Computed values

trigonal La1 Li2 Na1 Sb2 (P-3m1, trigonal) by PBEsol (remark: doubtful: the gap is so narrow that the bands may be inverted) → hole eff. mass (directional harmonic avg.) 0.336 m_e
Na2InGaS4 (I-4) by WC → hole eff. mass (directional harmonic avg.) 0.643 m_e
monoclinic ordered Ra2SrSe1.5S1.5 (C2, monoclinic) by PBEsol (remark: doubtful) → hole eff. mass (directional harmonic avg.) 0.507 m_e
rhombohedral ordered Al0.8Ga0.2N (R-3m, rhombohedral) by r²SCAN+D3(BJ) → hole eff. mass (directional harmonic avg.) 0.936 m_e
orthorhombic Ba1 Mg1 N12 (F222, orthorhombic) by LDA (remark: doubtful) → hole eff. mass (directional harmonic avg.) 1.784 m_e
rhombohedral Ge1 O3 Sn1 (R3, rhombohedral) by rVV10 → hole eff. mass (directional harmonic avg.) 1.079 m_e, modulus of rigidity (Hill average) 23.55 GPa, Young's modulus E in the Hill approximation 60.20 GPa, maximum zone-centre phonon frequency ω_max of the modelled cell 609.6 1/cm, mixing energy relative to Sn2O3 and Ge2O3 in the R-3 structure 14.77 meV/atom, Poisson's ratio (Voigt–Reuss–Hill average) 0.278
monoclinic ordered BeZnTe0.5S1.5 (Pm, monoclinic) by r2SCAN (remark: doubtful) → hole eff. mass (directional harmonic avg.) 0.437 m_e
orthorhombic As3 Cs1 Mg2 Zn2 (Pmmm, orthorhombic) by PBEsol → hole eff. mass (directional harmonic avg.) 0.251 m_e, modulus of rigidity (Hill average) 21.93 GPa, Young's modulus E in the Hill approximation 53.73 GPa, Poisson's ratio (Voigt–Reuss–Hill average) 0.225, longitudinal sound speed in the polycrystalline material 3.673 km/s
rhombohedral Ir1 P4 Rh3 S4 (R3, rhombohedral) by PBEsol → hole eff. mass (directional harmonic avg.) 0.454 m_e, modulus of rigidity (Hill average) 119.2 GPa, Young's modulus E in the Hill approximation 296.3 GPa, maximum zone-centre phonon frequency ω_max of the modelled cell 461.5 1/cm, mixing energy relative to IrPS and RhPS in the P213 structure -0.338 meV/atom, Poisson's ratio (Voigt–Reuss–Hill average) 0.243
tetragonal Cs2 Na1 Sb1 Se4 (I-42m, tetragonal) by r2SCAN (remark: doubtful) → hole eff. mass (directional harmonic avg.) 1.945 m_e
orthorhombic Ca3 I3 P1 (Pmm2, orthorhombic) by LDA → hole eff. mass (directional harmonic avg.) 1.054 m_e
CsMgAuSeS (C2/m) by PBEsol (remark: doubtful) → hole eff. mass (directional harmonic avg.) 0.459 m_e
Mg4Bi6O13 (Amm2) by MS-PBEl (remark: doubtful) → hole eff. mass (directional harmonic avg.) 2.139 m_e
tetragonal Co1 Te4 Zn3 (P-42m, tetragonal) by HISS → hole eff. mass (directional harmonic avg.) 0.338 m_e, largest single-site spin moment (m_max) 2.658 μB
monoclinic Lu1 N3 W1 (P2_1/m, monoclinic) by r2SCAN → hole eff. mass (directional harmonic avg.) 0.731 m_e, modulus of rigidity (Hill average) 46.77 GPa, Young's modulus E in the Hill approximation 119.2 GPa, Poisson's ratio (Voigt–Reuss–Hill average) 0.274, longitudinal sound speed in the polycrystalline material 4.075 km/s
Ga4AlAs5 (I-4m2) by PBEsol → hole eff. mass (directional harmonic avg.) 0.103 m_e, modulus of rigidity (Hill average) 42.41 GPa, Young's modulus E in the Hill approximation 105.8 GPa, Poisson's ratio (Voigt–Reuss–Hill average) 0.247, empirically estimated Vickers hardness 6.404 GPa
monoclinic Ag3 In1 Sc2 Se6 (C2/m, monoclinic) by r2SCAN → hole eff. mass (directional harmonic avg.) 0.452 m_e, mixing energy relative to AgScSe2 and AgInSe2 in the R-3m structure 16.57 meV/atom
rhombohedral Ba1 Br1 N1 Sr1 (R3m, rhombohedral) by LDA (remark: doubtful) → hole eff. mass (directional harmonic avg.) 5.999 m_e
trigonal Br6 La1 Rb1 Sn1 (P312, trigonal) by PBEsol (remark: doubtful) → hole eff. mass (directional harmonic avg.) 3.857 m_e
Sr4As2ClBr (P2/m) by PBEsol → hole eff. mass (directional harmonic avg.) 0.564 m_e, modulus of rigidity (Hill average) 18.67 GPa, Young's modulus E in the Hill approximation 46.55 GPa, Poisson's ratio (Voigt–Reuss–Hill average) 0.247, longitudinal sound speed in the polycrystalline material 3.675 km/s
GaAl6P7 (R3m) by PBEsol → hole eff. mass (directional harmonic avg.) 0.348 m_e, modulus of rigidity (Hill average) 46.63 GPa, Young's modulus E in the Hill approximation 118.6 GPa, elastic stiffness c11 157.9 GPa, elastic stiffness c12 55.89 GPa
Au2InAlS2Se2 (C2) by r2SCAN → hole eff. mass (directional harmonic avg.) 1.136 m_e
Cu4ZrTe4 (I-42m) by PBEsol → hole eff. mass (directional harmonic avg.) 0.575 m_e, modulus of rigidity (Hill average) 29.50 GPa, Young's modulus E in the Hill approximation 76.36 GPa, elastic stiffness c11 89.15 GPa, elastic stiffness c12 43.59 GPa
tetragonal Cs2 O4 Te1 (I-42m, tetragonal) by r2SCAN (remark: doubtful) → hole eff. mass (directional harmonic avg.) 8.066 m_e
monoclinic ordered GaTa0.5Nb0.5O4 (Cm, monoclinic) by LDA (remark: doubtful) → hole eff. mass (directional harmonic avg.) 2.872 m_e
BaMgPO4F (C2/c) by LDA (remark: doubtful) → hole eff. mass (directional harmonic avg.) 2.211 m_e
orthorhombic ordered Cs0.25K0.5Li0.25Cl (Cmmm, orthorhombic) by HLE16 (remark: doubtful) → hole eff. mass (directional harmonic avg.) 2.901 m_e
trigonal Mg1 Pb2 S3 (P-3m1, trigonal) by PBEsol → hole eff. mass (directional harmonic avg.) 0.225 m_e, modulus of rigidity (Hill average) 32.62 GPa, Young's modulus E in the Hill approximation 83.84 GPa, elastic stiffness c11 99.65 GPa, elastic stiffness c12 42.08 GPa
ScAlN2 (R-3m) by PBEsol → hole eff. mass (directional harmonic avg.) 0.442 m_e, modulus of rigidity (Hill average) 166.7 GPa, Young's modulus E in the Hill approximation 403.4 GPa, elastic stiffness c11 469.3 GPa, elastic stiffness c12 128.4 GPa
AuAlS2 (Ibam) by r²SCAN+D3(BJ) → hole eff. mass (directional harmonic avg.) 0.298 m_e, energy difference ΔE with respect to the R-3m phase 48.04 meV/atom
monoclinic Pt1 S5 Se1 Sn2 (Cm, monoclinic) by r²SCAN+rVV10 (remark: doubtful) → hole eff. mass (directional harmonic avg.) 1.189 m_e
tetragonal Ca1 S2 (I4/mcm, tetragonal) by LDA → hole eff. mass (directional harmonic avg.) 0.409 m_e, modulus of rigidity (Hill average) 43.50 GPa, Young's modulus E in the Hill approximation 107.7 GPa, elastic stiffness c11 118.6 GPa, elastic stiffness c12 74.11 GPa